Calculated properties

Compound & Space group & System & Theory & Remark & Result \\
\hline
Ga-Zn-O in the amorphous phase (Ga:Zn at. ratio 2:1) & - & O atom (bonded to 3 Ga; 3.14 Å from the defect) at an O vacancy (charge 0; the missing O was bonded to 2 Ga and 1 Zn; nearest metals Zn at 1.3 Å, Ga at 1.6 Å, Ga at 2.8 Å, Ga at 3.2 Å and Ga at 3.5 Å) & r2SCAN & not checked against measurements; a learned potential made the glass; includes a lasting rearrangement of the glass; with the core hole its sign may differ & ΔE$_{B}$(O 1s, initial state) with respect to the pristine-film O average 0.43 eV; O 1s binding energy shift without final-state effects, relative to the same atom in the absence of the defect -0.38 eV \\
transfer of CH$_{3}$CH(CH$_{2}$)CH$_{3}$ from adsorbed Al(CH$_{3}$CH(CH$_{2}$)CH$_{3}$)Cl to the Al-terminated NiAl(100) surface leaving adsorbed AlCl & - & - & optB88-vdW//rev-vdW-DF2 & this method puts whole depositions too far uphill & reaction energy relative to isolated adsorbed species, without coadsorbate interactions -0.52 eV \\
monoclinic HfO$_{2}$ & P2$_{1}$/c, no. 14 & Nb$_\text{Hf}$–H$_\text{i}$ pair, total magnetic moment 1 μB for q = +1 and 0 μB for q = 0, metastable configuration at q = +1 & r2SCAN & this method missed its lab check & transition level ε(+1/0) measured from the VBM 2.54 eV; transition level ε(+1/0) measured down from the CBM 2.04 eV \\
lone S ad-atom on Ta(100) & - & - & PBEsol & not checked against measurements & adsorption energy relative to the free atom (negative = bound) -7.621 eV \\